Calculated properties

RhPt2Cu4Ni (I4/mmm), -1% biaxial strain in the (001) plane
functional: DFT-HSE06
DOS within ~0.2 eV of E_F: 0.610 states/eV per atom
E_strain: 1.335 meV per atom
direction-averaged in-plane stress σ_ip (positive for tension): -1.627 GPa

BaSrHgGe (P42/mmc, no. 131)
functional: AM05
calculated VBM–CBM gap: 0.00 eV

La2Mn3ZnSi4 (P-4m2), no spin
functional: GAM
remark: doubtful: it includes the strain energy of another functional's geometry
energy relative to the FM-initialized state: 740.6 meV per Mn atom

ZnWO4 (P2/c), +2% biaxial strain in the (010) plane, other dimensions held
functional: GLLB-SC
calculated VBM–CBM gap: 5.00 eV

Sc2PtGa (P4/mmm, no. 123)
functional: DFT-HSE06
DOS within ~0.2 eV of E_F: 0.312 states/eV per atom
⟨v_F⟩: 7.564 10⁵ m/s

IrMn7 (Fm-3m, no. 225), -0.5% [001] uniaxial strain
functional: DFT-r2SCAN
net magnetic moment μ: 3.47 μB per atom

BaAg2AlS4 (I-42m, no. 121)
functional: DFT-r2SCAN
volumetric mass density: 4.603 g/cm³
average nearest-neighbor distance ⟨d_NN⟩: 2.454 Å
cell parameter a: 6.803 Å
unit cell dimension c: 7.923 Å
⟨d_NN⟩ (S site, 3-fold coordination): 2.462 Å

HfTa2VC3 (R3m, no. 160)
functional: vdW-DF-C09
DOS within ~0.2 eV of E_F: 0.632 states/eV per atom

SrAu3Al2 (P6/mmm, no. 191)
functional: r2SCAN+SOC
remark: doubtful
DOS within ~0.2 eV of E_F: 0.363 states/eV per atom

stannite-type Cu2HgGeS4, (100) in-plane biaxial strain of +2%, no out-of-plane cell relaxation
functional: DFT-PBEsol
E_strain: 7.421 meV per atom
direction-averaged in-plane stress σ_ip (positive for tension): 3.050 GPa

RhCo4Ga5 (P4/mmm, no. 123), +1% [001] uniaxial strain
functional: SevenNet-l3i5 (machine-learned potential)
volume per atom: 12.5 Å³ per atom

BAl2P2As (P3m1, no. 156)
functional: DFT-PBEsol
E_f: -0.26 eV/atom

CsCdCoH6 (P312, no. 149)
functional: DFT (LDA)
remark: doubtful: it includes the strain energy of another functional's geometry
E_f: -0.30 eV/atom

WCo8 (I4/mmm, no. 139)
functional: DFT-PBEsol
net magnetic moment μ: 0.99 μB per atom

MnC18N5H16O4 (P-1, no. 2)
functional: DFT-r2SCAN
net magnetic moment μ: 0.09 μB per atom

Ti3V2Hf3 (Immm, no. 71), 12 GPa
functional: mBEEF
calculated VBM–CBM gap: 0.00 eV